* Ti<sub>4</sub>Co<sub>3</sub>IrAs<sub>4</sub> (#215): GGA-PBEsol G<sub>VRH</sub> 86.34 GPa, Hill Young's modulus E<sub>H</sub> 223.4 GPa, maximum zone-centre phonon frequency ω<sub>max</sub> of the modelled cell 332.2 cm⁻¹, E<sub>mix</sub> (ref. TiIrAs and TiCoAs, both F-43m) 21.89 meV per atom, Poisson's ratio (Hill) 0.294, longitudinal sound velocity v<sub>l</sub> (polycrystalline) 6.084 km s⁻¹
* Sc<sub>2</sub>AsO (#166): SevenNet-0 (machine-learned potential) (remark: doubtful: it relaxed to a cell whose proportions differ from the given one's by over 8%) G<sub>VRH</sub> 35.17 GPa, Hill Young's modulus E<sub>H</sub> 95.81 GPa, elastic constant C<sub>11</sub> 133.1 GPa, elastic constant C<sub>12</sub> 87.29 GPa, elastic constant C<sub>13</sub> 106.5 GPa, elastic constant C<sub>33</sub> 228.2 GPa
* Cu<sub>2</sub>Ag<sub>4</sub>ZnO<sub>8</sub> (#139): MACE-MPA-0 (machine-learned potential) G<sub>VRH</sub> 15.21 GPa, Hill Young's modulus E<sub>H</sub> 43.37 GPa, maximum zone-centre phonon frequency ω<sub>max</sub> of the modelled cell 529.7 cm⁻¹, Poisson's ratio (Hill) 0.426
* Co<sub>4</sub>Pt<sub>3</sub> (#139): EAM (force field) G<sub>VRH</sub> 61.63 GPa, Hill Young's modulus E<sub>H</sub> 168.2 GPa, elastic constant C<sub>11</sub> 325.6 GPa, elastic constant C<sub>12</sub> 163.7 GPa, elastic constant C<sub>13</sub> 189.4 GPa, elastic constant C<sub>33</sub> 202.1 GPa